Calculated properties

| Crystal | Symmetry | Method | Result |
|---|---|---|---|
| rhombohedral Ba3LaZnWReO12 | R3m, #160 | r2SCAN shifted to the HSE06 gap | n(E ⊥ c) at 589 nm 2.33; refractive index along the c axis at 589 nm 2.27 |
| C15H15NO2 | P-1 | r2SCAN+rVV10 | single-crystal elastic constant C24 2.4 GPa; single-crystal elastic constant C25 0.9 GPa; single-crystal elastic constant C26 3.1 GPa; single-crystal elastic constant C34 4.8 GPa; single-crystal elastic constant C35 6.3 GPa; single-crystal elastic constant C36 4.8 GPa |
| rhombohedral intermetallic La12ZrCo7 | R-3, #148 | r2SCAN | magnetic moment per atom 0.00 μ_B/atom |
| hexagonal intermetallic Zr3Ti4 | P6_3/m, #176 | r2SCAN | average volume per atom 20.0 Å³ per atom |
| orthorhombic intermetallic Ca6Au5Ga | Immm, #71 | r2SCAN | reflectance at 450 nm 31 %; reflectance at 550 nm 61 %; reflectance at 633 nm 78 %; reflectance at 650 nm 80 % |
| HgAsS2 | C2 | r2SCAN+rVV10 | average QTAIM charge of Hg 0.58 e; average QTAIM charge of As 0.58 e; average QTAIM charge of S -0.58 e |
| tetragonal intermetallic TiVZn4 | P4/mmm, #123 | r2SCAN | electric field gradient Vzz at Ti 1.55 ×10²¹ V/m²; Ti-site field-gradient asymmetry parameter 0.33; abs(CQ) for Ti 9.27 MHz; highest zero-field quadrupole resonance frequency of the Ti nuclei 1.96 MHz; electric field gradient Vzz at V -2.34 ×10²¹ V/m²; V-site field-gradient asymmetry parameter 0.75 |
| orthorhombic barium iridium oxide Ba2IrO5 | Pnma, #62 | r2SCAN | Pugh ratio (K/G) 1.85; longitudinal sound velocity vL 4.53 km s⁻¹; shear wave velocity 2.54 km s⁻¹; vm 2.82 km s⁻¹; T_Debye 340 K; minimum lattice thermal conductivity κ_min 0.88 W m⁻¹ K⁻¹ |
| Ba2Zn2Sb3 | C2/m | r2SCAN+rVV10 | density of states at the Fermi level 0.022 per eV per atom |
| monoclinic cesium sodium zinc bromide CsNaZnBr4 | P2_1/m, #11 | r2SCAN+rVV10 | energy offset between the first and second valence bands 0.10 eV |
| triclinic MgCr2O2(PO4)2 | P1, #1 | r2SCAN+U | mean Bader atomic volume of magnesium 5.0 Å3; mean Bader atomic volume of chromium 6.8 Å3; mean Bader atomic volume of phosphorus 2.8 Å3; mean Bader atomic volume of oxygen 14.1 Å3 |
| BaMn6O12 | C2/m | r2SCAN+U | E above hull 0.0 meV per atom; calculated density 5.17 g/cm^3 |